Q: What does SevenNet-l3i5 (machine-learned potential) give for NbTaC₂ (P6̄m2) (+1.6% biaxial strain in the (0001) plane, other dimensions held) (remark: without LO-TO splitting)?
A: The top zone-centre optical mode is 596 cm⁻¹.

Q: What does DFT (LDA) give for Mn2GeB (Pmn21) (remark: doubtful: it includes the strain energy of another functional's geometry)?
A: The ΔH_f is -0.02 eV per atom.

Task: estimate the optB88-vdW result for AgNb (Cmmm).
Answer: atomic volume 17.6 Å³ per atom

Task: estimate the Stillinger-Weber (force field) result for ZnHgSe₂ (P3m1) (remark: without LO-TO splitting).
Answer: top zone-centre optical mode 317 cm⁻¹

Task: estimate the GFN1-xTB (tight binding) result for GeSi₃ (P4̄m2) (-4.5% biaxial strain in the (001) plane).
Answer: lowest zone-center optical phonon frequency (negative if imaginary) 92.14 cm⁻¹

Q: What does DFT-PBEsol give for double perovskite MoVSr₂O₆ (remark: not the ground state; doubtful)?
A: The DOS within ~0.2 eV of E_F is 0.348 states/eV per atom, the modulus of rigidity (Hill average) is 102.7 GPa, the Young's modulus E in the Hill approximation is 262.9 GPa, the elastic stiffness constant C11 is 360.9 GPa, the elastic stiffness constant C12 is 119.2 GPa and the elastic stiffness constant C44 is 92.04 GPa.

Task: estimate the PET-OMat-S (machine-learned potential) result for Ge₅SnN₈ (Pm).
Answer: atomic volume 13.4 Å³ per atom

Q: What does DFT-PBEsol give for Co₈Si₃Ge (Pm) (-2% uniaxial strain along [010])?
A: The total magnetic moment per atom is 0.13 Bohr magnetons per atom.

Q: What does hybrid DFT (HSE06) give for TiSSe (P3m1) (on the lattice of ZrSSe)?
A: The calculated minimum direct band gap is 0.979 eV.

Q: What does DFT (r2SCAN) give for NiIrMn₆N₂ (P4/mmm) (at 5 GPa)?
A: The atomic volume is 10.0 Å³ per atom.

Task: estimate the DFT (r2SCAN) result for TiHfSrBaO₆ (Cm).
Answer: a 9.905 Å, lattice parameter b 5.719 Å, c 5.719 Å, mass density 6.872 g cm⁻³, average nearest-neighbour interatomic distance 2.155 Å and lattice angle β of the conventional cell 125.3 degrees

Task: estimate the DFT-PBE result for 2H-GaSb.
Answer: lowest zone-center optical phonon frequency (negative if imaginary) 38.24 cm⁻¹

Q: What does PET-OMat-S (machine-learned potential) give for Mg₂SiGeO₆ (R3)?
A: The atomic volume is 9.6 Å³ per atom.

Q: What does DFT-PBE give for Cu2OSe (P-4m2) (+6.75% shear strain between [100] and [001])?
A: The average nearest-neighbour interatomic distance is 2.097 Å, the shortest bond length from Se to its first coordination sphere is 2.394 Å and the longest Se–neighbour distance in the first coordination sphere is 2.428 Å.

Q: What does DFT-PBEsol give for Al₂Ga₃InN₆ (Cm) (+2% uniaxial strain along [010])?
A: The a is 11.77 Å, the lattice parameter b is 3.274 Å, the c is 7.616 Å, the mass density is 5.418 g cm⁻³, the average nearest-neighbour interatomic distance is 1.936 Å and the shortest bond length from Al to its first coordination sphere is 1.899 Å.

Q: What does DFT (r2SCAN) give for MoC₂ (P6₃/mmc) (on the lattice of MoB2)?
A: The average nearest-neighbour interatomic distance is 1.939 Å and the average distance from the C site to its 3 nearest neighbors is 1.858 Å.